{"compound": "initially bare Si0.5Ge0.5(100), with buckled dimers (p(2×2)), after adsorbing 6.5 HF per nm²", "system": "removal of one surface atom as SiF3(g), 1.23 nm² surface cell", "method": "r2SCAN+rVV10", "remark": "not checked against measurements; a rebuilt layer, which a real surface needn't reach; an upper bound; one random arrangement of the alloy", "removal energy (at the easiest site found, with any ligands taken from the surface) [eV]": 2.74}
{"compound": "ZnInGaO4", "space_group": "R3m, #160", "system": "point defect Y_Zn, ordered approximant, +1 charged defect, excl. free-carrier scattering, directional avg.", "method": "HSE06 (partly with r2SCAN force constants) + T-matrix and Boltzmann transport", "remark": "the same calculation in r2SCAN missed its lab check on dopants that give free carriers; the defect's scattering is probably a little low; the real, disordered material conducts heat much less well", "lattice thermal conductivity at 300 K (1e17 defects/cm³) [W/(m K)]": 25.4, "lattice thermal conductivity at 300 K (1e18 defects/cm³) [W/(m K)]": 25.3, "lattice thermal conductivity at 300 K (1e19 defects/cm³) [W/(m K)]": 24.7, "lattice thermal conductivity at 300 K (1e20 defects/cm³) [W/(m K)]": 21.2, "lattice thermal conductivity at 300 K (1e21 defects/cm³) [W/(m K)]": 12.9}
{"compound": "the reaction RuCl2(CO)* → RuCl2* + CO* on Al-terminated RuAl(100)", "method": "r2SCAN+rVV10//rev-vdW-DF2", "remark": "this method puts whole depositions too far uphill", "reaction energy (each species adsorbed separately) [eV]": 1.73}
{"compound": "rutile TiO2", "system": "point defect Fe_Ti, charge +1, spin 3/2, about C2v symmetry, nucleus: O with 3 Ti at 1.92 to 2.03 Å, 3.54 Å from the atom with the most spin, mean of 2 alike", "method": "PBEsol on HSE06 geometries", "remark": "this charge is never the stable one; the ground state is unsure", "isotropic ¹⁷O hyperfine coupling a [MHz]": -0.23, "axial ¹⁷O hyperfine coupling b (A∥ = a + 2b) [MHz]": -0.64, "net spin on the atom (in its Voronoi cell) [electrons]": 0.010}
{"compound": "bixbyite In2O3", "space_group": "Ia-3, #206", "system": "H_i-F_i pair, charge +1, spin 1/2, about C1 symmetry, nucleus: In with 6 O at 2.09 to 2.24 Å, 2.24 Å from the atom with the most spin", "method": "PBEsol on HSE06 geometries", "remark": "the defect's images may have set the spin's place; the isotropic part lacks core polarization", "isotropic ¹¹⁵In hyperfine coupling a [MHz]": -152, "axial ¹¹⁵In hyperfine coupling b (A∥ = a + 2b) [MHz]": -0.55}
{"compound": "gas-phase ion-pair formation e⁻ + SiF2(OEt) → SiF2⁻ + OEt⁺ (rearranged) + e⁻", "method": "CCSD(T)//ωB97X-D3(BJ)", "remark": "not checked against measurements", "thermochemical threshold energy at 0 K [eV]": 8.95}
{"compound": "hexagonal CdS", "system": "point defect Ru_Cd", "method": "HSE06", "remark": "less sure for a partly filled d or f shell", "transition level above valence band (+2/+1) [eV]": 0.70, "transition level below conduction band (+2/+1) [eV]": 1.53, "transition level above valence band (+1/0) [eV]": 1.03, "transition level below conduction band (+1/0) [eV]": 1.20}
{"compound": "zinc-blende AlAs", "space_group": "F-43m, #216", "system": "point defect Zn_Al", "method": "HSE06", "distance from the Zn atom to its nearest neighbour, As (charge 0) [Å]": 2.44, "displacement of the Zn atom from the lattice site (charge 0) [Å]": 0.05, "distance from the Zn atom to its nearest neighbour, As (charge -1) [Å]": 2.46, "displacement of the Zn atom from the lattice site (charge -1) [Å]": 0.00}
{"compound": "freestanding (111)-oriented monoclinic HfO2 (P21/c) thin film with a thickness of 5 cation layers", "system": "H2O adsorbed on both faces, 1 per 49 Å² on each", "method": "one-shot HSE06 on r2SCAN+rVV10 orbitals and geometries", "remark": "not checked against measurements; sensitive to the arrangement of H; the k-mesh can miss a band edge", "ionisation energy (mean of both faces) [eV]": 7.79, "electron affinity (mean of both faces) [eV]": 1.91, "computed band gap (counting any surface states) [eV]": 5.88}
{"compound": "electron-impact dissociative attachment of SiClBr2I gas forming SiClBrI and Br⁻", "method": "ωB97M-V//ωB97X-D3(BJ)", "remark": "not checked against measurements", "thermochemical threshold energy at 0 K [eV]": 0.51}
{"compound": "gas-phase reaction PF3 + H2O → PF2(OH) + HF", "method": "CCSD(T)//PBE0-D3(BJ)", "remark": "not checked against measurements; the barrier from the reactants' complex may be much higher", "activation enthalpy at 298 K (one step, from separated reactants) [kJ/mol]": 147.7}
{"compound": "diamond-cubic Ge", "space_group": "Fd-3m", "system": "interstitial O next to interstitial O, at the measured lattice, charge 0, Cs symmetry, atom: the other of the defect's two O, with 2 Ge as neighbours", "method": "r2SCAN", "single-atom (Einstein) wavenumber (stiffest axis, with all other atoms held) [cm-1]": 747, "single-atom (Einstein) wavenumber (middle axis, with all other atoms held) [cm-1]": 465, "single-atom (Einstein) wavenumber (softest axis, with all other atoms held) [cm-1]": 155}